DFT results

* aluminium nitride (space group F4̄3m, No. 216): GGA-PBE (remark: doubtful) m_h* (harmonic average over directions) 0.661 m_0